Computed values

crystal  space group  case  functional  remark  result
hydroxylated β-Ga2O3(010), with 5.8 terminal OH and 5.8 bridging OH per nm²  -  surface Ga atom (bonded to 5 O, and to O of the adsorbate; 1.7 Å below the adsorbate-free surface's top heavy atom) beside the adsorbed product of the step O-H* + AlMe2(OiPr) → O-AlMe(OiPr)* + CH4, coverage 0.73 per nm²  PBEsol ΔSCF on r2SCAN+rVV10 geometries  its lab check passed, but had no case like this; its calibration, in a metal, may not carry over; the product may have lower forms  Ga 2p3/2 BE (vs. E_vac of the adsorbate-free surface, one-point calibration to experiment) 1122.27 eV
pristine Cu(111) slab  -  band of the bend of CH bonded to two C and Cu (mixed with the bend of CH bonded to two C; the 2nd highest in wavenumber of 8 such; one mode per cell) at the reacting site after the step RuCp2 → Ru(C5H5)* + C5H5*, cell area 0.9 nm²  rev-vdW-DF2  such values missed their lab check in r2SCAN+rVV10; the product may have lower forms  harmonic frequency 1224 cm-1
amorphous Si3N4 with surface NH2 (4.3 nm⁻²) and NH (4.3 nm⁻²)  -  band of the bend of NH bonded to Hf and Si (one mode per cell) at the reacting site after the step N-H* + Hf(NMe2)4 → N-Hf(NMe2)3* + HNMe2, cell area 1.2 nm²  PBEsol  not checked against measurements; one small patch, and a learned potential made the glass; the product may have lower forms  infrared intensity I_⊥ (per cell, field perpendicular to the surface plane) 25 km/mol
clean AlN(10-10)  -  surface Al atom (bonded to H and 3 N; 0.1 Å below the adsorbate-free surface's top heavy atom) beside intact adsorbed SiH3(NMe2), adsorbate coverage of 1.08 per nm²  r2SCAN ΔSCF on r2SCAN+rVV10 geometries  its lab check passed, but had no case like this; its calibration, in a metal, may not carry over; at best metastable, as a reacted form is lower  Al 2p3/2 BE (vs. E_vac of the adsorbate-free surface, one-point calibration to experiment) 77.39 eV
zinc-blende GeSi  -  rhodium atom occupying a germanium lattice site, ordered cell, neutral defect with 1 unpaired spin  PBEsol (partly with r2SCAN force constants) + T-matrix  not checked against measurements; leaves out scattering by the defect's spin or reorientation; rough, as its electronic state depends on the k-points; the real, disordered material conducts heat much less well  lowest resonance frequency in phonon scattering from the phase shifts, including broad resonances 1.6 THz
Fe substituting for In near the a-HfO2/a-In3GaZn2O8 interface  -  at a depth of 0.7 Å in amorphous In3GaZn2O8 from interface 2, 6-fold coordinated by O  TASK  one site in one model; the glass itself may hold the carrier; includes a wider rearrangement of the stack  ε(+1/0) − E_VBM, a-In3GaZn2O8 0.61 eV
magnesium monoxide (MgO)  Fm-3m, cubic  nitrogen atom occupying an oxygen lattice site next to a nitrogen atom occupying an oxygen lattice site, charge +4, C2v symmetry, local vibrational mode: the only one, mainly a stretch of N-N  r²SCAN  -  mode kinetic energy fraction on the second of the defect's two N atoms 0.51; KE(N)/KE(mode) for one of the defect's two N atoms 0.49; vibration angle from a ⟨110⟩ direction for the other defect N atom 1 degrees
polar orthorhombic hafnium(IV) oxide  Pca2_1, orthorhombic  yttrium atom occupying a hafnium lattice site next to a zirconium atom occupying a hafnium lattice site, charge +1, spin 1, about C1 symmetry, nucleus: Hf with 7 O at 2.02 to 2.18 Å, 2.18 Å from the atom with the most spin  DD-PBE0 on HSE06 geometries  the electron may be partly the host's own  Voronoi spin population of the atom -0.023 electrons
hydroxylated m-ZrO2(-111) at a bridging OH coverage of 4.5 nm⁻²  -  C atom (bonded to H and 2 C; one of 4 alike) of intact adsorbed benzotriazole, adsorbate coverage of 0.75 per nm²  PBEsol ΔSCF on r2SCAN+rVV10 geometries  its lab check passed, but had no case like this; at best metastable, as a reacted form is lower; a bond of the surface opens  C 1s BE (vs. E_vac of the adsorbate-free surface, one-point calibration to experiment) 290.05 eV
transfer of one oxygen atom from HCOOH* to the surface, leaving CHOH*, on Ir(111) initially covered with 1.2 EtCp groups/nm²  -  surface cell area 1.61 nm²  RPBE//rev-vdW-DF2  not checked against measurements  surface reaction energy ΔE, each adsorbate in its own cell 0.27 eV
one Na atom on suspended single-layer 1H-MoSe2 with a vacancy cluster of one Mo plus its six nearest-neighbour Se atoms  -  as adsorbed, periodic sheet model with 74 atoms  HSE06+rVV10 on r2SCAN+rVV10 geometries  -  highest occupied level relative to vacuum on the atom side -5.60 eV; energy of the lowest unoccupied state referenced to the atom-side vacuum level -5.13 eV
alpha-quartz silicon(IV) oxide  -  aluminum atom occupying a silicon lattice site next to an arsenic atom occupying a silicon lattice site, spin state with total moment 0 μB for defect charge 0 and 1 μB for defect charge -1  DD-r2SCAN  one charge is never the lowest (negative U); such values missed their lab check  photon energy of vertical emission on electron capture at charge 0, if radiative 0.24 eV; vertical defect-to-conduction-band transition energy, initial charge -1 6.32 eV; E_em for hole capture at q = -1 (vertical, if radiative) 4.26 eV; vertical valence-band-to-defect transition energy, initial charge 0 10.34 eV
hydrogen-passivated germanium (110) surface outside the reaction site  -  reaction GeH3Cl(g) → GeH3* + Cl* (dissociative adsorption) at two bonded surface atoms (bare Ge and bare Ge), 1.36 nm² surface cell  transition-state theory on rev-vdW-DF2//r2SCAN+rVV10  r2SCAN+rVV10 missed its lab check on barriers  log10 of the gas-surface reaction rate in s⁻¹ per free site at a reactant gas pressure of 1 Torr and 300 °C 0.5; log10 of the gas-surface reaction rate in s⁻¹ per free site at a reactant gas pressure of 1 Torr and 400 °C 0.7; log10 of the gas-surface reaction rate in s⁻¹ per free site at a reactant gas pressure of 1 Torr and 500 °C 0.9; log10 of the rate constant in s⁻¹ from the adsorbed state at 300 °C 8.3; log10 of the rate constant in s⁻¹ from the adsorbed state at 400 °C 8.8; log10 of the rate constant in s⁻¹ from the adsorbed state at 500 °C 9.2
hydroxylated anatase TiO2(001) surface (4.7 terminal OH/nm²)  -  C atom (bonded to 2 H, O and C) of intact adsorbed BuOH, adsorbate coverage of 0.78 per nm²  HSE06 ΔSCF on r2SCAN+rVV10 geometries  the real surface's full reconstruction is left out  C 1s BE (vs. E_vac of the adsorbate-free surface, one-point calibration to experiment) 292.19 eV
bare TiN(100)  -  surface Ti atom (bonded to 5 N, and to N of the adsorbate; 0.1 Å below the adsorbate-free surface's top heavy atom) beside intact adsorbed SiH3(NMe2), coverage 0.86 per nm²  r2SCAN+rVV10  -  distance from Ti to its nearest bonded N neighbour 2.01 angstrom; maximum bond distance r_max(Ti–N) 2.25 angstrom; Ti–N bond length to the adsorbate 2.45 angstrom
one H sitting in an O vacancy of amorphous In-Sn oxide having In:Sn = 9:1  -  -  HISS  a learned potential made the glass; not checked against measurements; leaves out levels buried in the valence band; some of its traps are shallow in r2SCAN, and may ionise in a larger cell  site-to-site spread (SD) of the occupied defect Kohn-Sham eigenvalue, charge state -1 0.34 eV
metathesis reaction WBr5 + Al(C2H5)3 → W(C2H5)Br4 + Al(C2H5)2Br in the gas phase  -  -  ωB97M-V//ωB97X-D3(BJ)  not checked against measurements; strong spin-orbit coupling is left out  ΔH_rxn at 298 K -100.9 kJ mol⁻¹; reaction free energy ΔG at 100 °C and 1 bar -98.3 kJ mol⁻¹; reaction free energy ΔG at 200 °C and 1 bar -98.3 kJ mol⁻¹; reaction free energy ΔG at 300 °C and 1 bar -98.4 kJ mol⁻¹; reaction free energy ΔG at 400 °C and 1 bar -98.6 kJ mol⁻¹
hexagonal lanthanum sesquioxide  P-3m1, trigonal  germanium atom occupying a lanthanum lattice site next to a native oxygen interstitial, charge 0, spin 1/2, about C1 symmetry, nucleus: O with 1 Ge at 1.76 Å and 3 La at 2.55 to 3.11 Å, part of the defect, 2.19 Å from the atom with the most spin  r2SCAN on HSE06 geometries  this charge is never the stable one; in a test radical the isotropic part was over 25% off the all-electron value  isotropic part of the ¹⁷O hyperfine tensor -82.8 MHz; uniaxial hyperfine constant b of the oxygen-17 nucleus (A∥ = a + 2b) -64.8 MHz
amorphous indium gallium oxide with an atomic In:Ga ratio of 3:1  -  In atom (bonded to 5 O; 2.54 Å from the defect) at interstitial H (charge +1; as a hydroxyl; nearest metals In at 2.5 Å, In at 2.7 Å, In at 2.9 Å, In at 3.2 Å and In at 3.3 Å)  LAK on r2SCAN geometries  such values missed their lab check, which had only other elements; a learned potential made the glass; the sign means little, as η is near 1  C_Q(¹¹⁵In) 263 MHz
amorphous MgSiO3  -  reaction Si-O + H2 → Si-H + H-O of one molecule with one Si-O bond, at one 1.68 Å bond picked as typical, with the attacked Si bonded to 4 O, and the leaving O to 2 Si and 1 Mg at angles of 90° and 154° to the bond, at the transition state  r2SCAN+rVV10  a learned potential made the glass  Bader effective charge of the Si being attacked 3.18 e; QTAIM charge of the leaving O atom -1.55 e; AIM charge on the attacking hydrogen atom from the reactant molecule -0.32 e; transferred-H Bader charge 0.25 e
ruthenium monosilicide (RuSi)  Pm-3m, cubic  Ti dissolved, rich limits from the elemental reference phases or the onset of spontaneous vacancy formation, neglecting secondary compound phases  optB86b-vdW on r2SCAN geometries  the same calculation in r2SCAN missed its lab check  equilibrium activation energy for diffusion by the Si vacancy mechanism, relative to its most stable site (Ru-rich limit) 3.56 eV; activation energy for Si-vacancy-mediated diffusion at equilibrium under Si-rich conditions, referenced to the most stable site 4.16 eV
4H-carborundum  -  magnesium atom occupying a silicon lattice site next to a vanadium atom occupying a silicon lattice site, 4H polytype, charge 0, spin 1/2, on the hexagonal site of Si and the quasi-cubic site of Si, about C1 symmetry, nucleus: Si with 4 C at 1.85 to 1.89 Å, 1.85 Å from the atom with the most spin, the higher in isotropic coupling's size of 2 such  r2SCAN on HSE06 geometries  -  Voronoi spin population of the atom 0.003 electrons
OH⁻/N(CH3)4⁺ attack on the Si–O bond of Si(NH2)(OH)2–OSiH3 (SiON cluster model) in water  -  3 additional explicit water molecules, 1 M preassociated etchant, alternative associative pathway, not the lowest path found  LC-ωPBE-D3(BJ)/SMD//B3LYP-D4  this method missed its lab check  largest free energy barrier at 25 °C measured from the reactants or any preceding minimum 62.3 kJ mol⁻¹
clean rutile SnO2(110)  -  ordered monolayer of the alcohol C12H26O (R-OH → RO* + H*, R = dodecyl, H* on a surface anion), molecular coverage 4.66 nm⁻², 2 per periodic cell  rev-vdW-DF2  this kind of calculation missed its lab check; sensitive to the slab's thickness; such tilts were far too large; protons moved, so the layer isn't quite the equation's product  average chain tilt angle with respect to the surface normal 37.5 degrees
reaction (Cp)* → cyclo[CCHCHCHCH]* + H* on Sc/Si-terminated ScSi(010) (axes c < a < b)  -  -  harmonic transition-state theory on r2SCAN+rVV10//rev-vdW-DF2  the same calculation in rev-vdW-DF2 missed its lab check on barriers  log10(k_1/s⁻¹), forward step, T = 200 °C -3.5; log10(k_1/s⁻¹), forward step, T = 300 °C -0.7; log10(k_1/s⁻¹), forward step, T = 400 °C 1.3; log10 of the reverse rate constant in s⁻¹ at 300 °C, per site at unit coverages 2.3
titanium(IV) carbide (TiC)  Fm-3m, cubic  sulfur interstitial defect, most stable, S-for-C kick-out, S surrounded by 6 Ti, host C relaxed off lattice sites, reservoir S2(g)  r²SCAN  not checked against measurements; the lowest interstitial has a host atom off its site, which may take a high barrier to reach; in the undisturbed crystal it would dissolve less, bind to vacancies much more strongly and perhaps move faster  dissolution energy neglecting zero-point vibrations 2.46 eV; ZPE-corrected solution energy 2.52 eV
gas-phase protolysis transition state [Al(CH3)2Cl···CH3C(O)OH]‡ leading to Al(CH3C(O)O)(CH3)Cl + CH4  -  along the singlet reaction coordinate  ωB97X-D3(BJ)  -  imaginary frequency ν‡ (absolute value) 1143 cm-1; overall charge on the first reactant's atoms by Hirshfeld (stockholder) partitioning -0.06 e
Ta5N6  P6_3/mcm, hexagonal  silicon interstitial defect  optB86b-vdW on r2SCAN geometries  not checked against measurements  heat of solution of Si from bulk silicon 2.60 eV
amorphous indium zinc oxide with an atomic In:Zn ratio of 1:3  -  In atom (bonded to 6 O; 3.70 Å from the defect) at an O vacancy holding one H (charge -1; as H on metal; the missing O was bonded to 3 In and 1 Zn; nearest metals Zn at 1.8 Å, In at 1.9 Å, Zn at 2.0 Å, In at 2.8 Å and In at 3.7 Å)  r²SCAN  not checked against measurements; a learned potential made the glass; it may ionize in a larger cell; metals trap two of the electrons, and in HSE06 such forms are almost never as stable as charge +1; includes a lasting rearrangement of the glass; without the cell's charged background, about 0.2 eV higher per unit of positive charge; with the core hole its sign may differ  ΔE_B(In 1s, initial state) with respect to the pristine-film In average 0.05 eV; In 1s BE shift (initial state only, same atom, defective minus pristine) -0.09 eV
substitutionally Al-doped MgZnO2 (Pmc21, 6.25% of Mg sites, 1.3×10²¹ cm⁻³)  -  ordered alloy, periodically repeated neutral dopants, lattice constants fixed at the undoped r2SCAN values, no SOC  r²SCAN  not checked against measurements  dopant-induced VB edge shift (host-core reference) -0.050 eV; VBM spectral weight 95 %; VBM weight on Al 0.1 %; ΔE_CBM (doped minus undoped, host cores aligned) -0.105 eV; unfolded spectral weight of the conduction band minimum 99 %; percentage contribution of aluminum to the conduction band minimum (CBM) 1.2 %
freestanding ZnO thin film with (0001) orientation and 7 cation layers derived from the wurtzite structure (P63mc)  -  2×2 lateral cell, 2 adsorbed OH⁻ on the positive polar face and 2 H⁺ on the negative one, 1 Ca on Zn sites per 36 Å² in the first cation layer of the positive face  r2SCAN+rVV10  not checked against measurements; sensitive to the arrangement of H  Δ[E_vac(+P face) − E_vac(−P face)] on doping 0.41 eV
ZnEt2 adsorbed on GaAs(110), with one OH on each top Ga and one H on each top As  -  molecularly adsorbed at 0.74 per nm²  ωB97M-V//r2SCAN+rVV10  not checked against measurements; the surface is metastable, as it has a lower form  ΔE_ads (negative means binding) -0.88 eV